| Compound | Symmetry | Case | experimental value | Functional | Result |
|---|---|---|---|---|---|
| CaLaCo2O6 | Fm-3m, no. 225 | - | - | PBE+U | density of states within about 0.2 eV of the Fermi level 0.824 states/eV per atom; spin polarisation near the Fermi level -81.56 %; largest spin moment on one atom 1.856 μB |
| HfCoNi2Si4 | Pm, no. 6 | +1.6% [100] uniaxial strain, lateral dimensions fixed | - | DFT-PBE | density of states within about 0.2 eV of the Fermi level 0.529 states/eV per atom; energy relative to the unstrained cell 2.524 meV/atom; uniaxial stress, positive in tension 3.745 GPa |
| Ti4Al2CN | P-3m1, no. 164 | - | - | WC | density of states within about 0.2 eV of the Fermi level 0.446 states/eV per atom |
| MgCu2 | I4/mmm, no. 139 | -3% strain applied along the [100] axis | - | DFT-PBE | density of states within about 0.2 eV of the Fermi level 0.323 states/eV per atom; mean Fermi velocity 10.46 10⁵ m/s; uniaxial stress, positive in tension 0.350 GPa |
| SrCaRu2O6 | I-42m, no. 121 | +2% [100] uniaxial strain, lateral dimensions fixed | - | DFT (LDA) | density of states within about 0.2 eV of the Fermi level 0.819 states/eV per atom; energy relative to the unstrained cell 2.887 meV/atom; uniaxial stress, positive in tension 4.727 GPa |
| AuCuSn2 | P-6m2, no. 187 | - | - | RPBE | density of states within about 0.2 eV of the Fermi level 0.355 states/eV per atom |
| Bi2NiAlO6 | R3 | - | - | DFT-PBEsol | density of states within about 0.2 eV of the Fermi level 0.328 states/eV per atom; spin polarisation near the Fermi level 99.63 %; largest spin moment on one atom 0.759 μB |
| Hf3ZrC4 | P4/mmm | - | - | DFT-PBEsol | density of states within about 0.2 eV of the Fermi level 0.144 states/eV per atom |
| B2 CoFe | - | P = 7.5 GPa | Fe0.5Co0.5 (B2, Pm-3m) at ambient pressure: ordered moment = 3 μB (for Fe, ordered alloy, approximate value, polarised neutron diffraction) | PBE+D2 | density of states within about 0.2 eV of the Fermi level 0.681 states/eV per atom; spin polarisation near the Fermi level -59.51 %; largest spin moment on one atom 2.762 μB |
| PbSi4CGe4 | Imm2, no. 44 | - | - | r2SCAN+rVV10 | density of states within about 0.2 eV of the Fermi level 0.131 states/eV per atom |
| A15 Nb3Sn | Pm-3n | - | - | DFT-PBE | density of states within about 0.2 eV of the Fermi level 1.432 states/eV per atom |
| Hf2SC | P6_3/mmc, no. 194 | lattice fixed to that of Nb2SC | - | DFT-PBE | density of states within about 0.2 eV of the Fermi level 0.160 states/eV per atom |